Computed values

Calculations on a Ni interstitial defect in cubic ordered AlSb0.75As0.25 in P-43m (alloy with an ordered atomic arrangement) with r²SCAN+rVV10 with HSE06 band edges (remark: a lower state may be missing; a charge may not be stable) yield a highest thermodynamically stable charge state of 2 e.